Computed values

Calculations on ZrPtS$_4$ (P2/m, No. 10) (+2% (100) biaxial strain, out-of-plane dimension fixed) with LDA (remark: doubtful) yield a harmonic average of the effective mass of holes over crystal directions of 0.702 m_0.
Calculations on strontium orthostannate (P2$_1$/c, No. 14) (uniaxial [010] strain of -0.8%) with r2SCAN (remark: doubtful) yield a harmonic average of the effective mass of holes over crystal directions of 3.774 m_0.
With WC, we obtain for LiHfIrGe (F$\bar{4}$3m, No. 216) a harmonic average of the effective mass of holes over crystal directions of 0.633 m_0, a G$_{VRH}$ of 74.11 GPa, a Young's modulus (Voigt–Reuss–Hill average) of 193.4 GPa, a C11 of 221.6 GPa and a C12 of 136.7 GPa.
Calculations on ordered Si$_{0.5}$Sn$_{0.5}$ (P3m1, No. 156) with LDA yield a harmonic average of the effective mass of holes over crystal directions of 0.133 m_0.
With GLLB-SC, we obtain for carbon dioxide (Pbcn, No. 60) (1 GPa) (remark: doubtful) a harmonic average of the effective mass of holes over crystal directions of 3.334 m_0.
Calculations on C$_9$H$_{10}$As$_2$ (P2$_1$, No. 4) with SCAN+rVV10 yield a harmonic average of the effective mass of holes over crystal directions of 4.491 m_0.
Calculations on C$_3$F$_5$AuClN (P2$_1$/m, No. 11) with HSE06+D3 (remark: doubtful) yield a harmonic average of the effective mass of holes over crystal directions of 3.320 m_0.
Calculations on Cs3SbO4 (Imm2) with r2SCAN (remark: doubtful) yield a harmonic average of the effective mass of holes over crystal directions of 4.232 m_0.
Calculations on Na$_2$BaSrB$_2$O$_6$ (Cm, No. 8) (+1% biaxial strain parallel to (100)) with PBEsol (remark: doubtful) yield a harmonic average of the effective mass of holes over crystal directions of 2.426 m_0.
With TASK, we obtain for Na$_2$Li$_2$HfS$_2$O$_2$ (C2/m, No. 12) a harmonic average of the effective mass of holes over crystal directions of 0.687 m_0.
Calculations on Sc$_2$CdS$_4$ (Fd$\bar{3}$m, No. 227) with revTPSS yield a harmonic average of the effective mass of holes over crystal directions of 0.450 m_0.
With r2SCAN, we obtain for Mg3Cd3Se2Te4 (P3m1) a harmonic average of the effective mass of holes over crystal directions of 0.365 m_0, a G$_{VRH}$ of 14.54 GPa, a Young's modulus (Voigt–Reuss–Hill average) of 39.09 GPa, a C11 of 62.64 GPa and a C12 of 34.04 GPa.